Simulation summary

Within optB86b-vdW, NiCuAl in Imma is found to have a density of states within about 0.2 eV of the Fermi energy of 0.483 states/eV per atom.
Within r2SCAN, Sc2Se in I4/mmm, No. 139 is found to have a density of states within about 0.2 eV of the Fermi energy of 0.754 states/eV per atom.
Cu2Zn3 in P-3m1, No. 164 (on the lattice of Cu2Al3) was studied in r2SCAN, where its density of states within about 0.2 eV of the Fermi energy equals 0.344 states/eV per atom, its Drude plasma energy ħω_p averaged over directions equals 8.406 eV, its basal-plane Drude plasma energy ħω_p equals 8.544 eV, its c-axis Drude plasma frequency equals 8.123 eV, its product of resistivity and electron mean free path, averaged over directions equals 7.700 10⁻¹⁶ Ω m² and its ρ_0λ within the basal plane equals 7.658 10⁻¹⁶ Ω m².
Within r2SCAN+D3(BJ), 3R-niobium(IV) selenide (-0.5% uniaxial strain along [11-20]) is found to have a density of states within about 0.2 eV of the Fermi energy of 0.910 states/eV per atom, a Fermi-surface average of v_F of 2.368 10⁵ m/s, an elastic strain energy of 0.210 meV/atom and a uniaxial stress σ (positive in tension) of -0.680 GPa.